SiGeC2 (P-4m2) by AM05 → mixing energy relative to SiC and GeC in the F-43m structure 7.519 meV atom⁻¹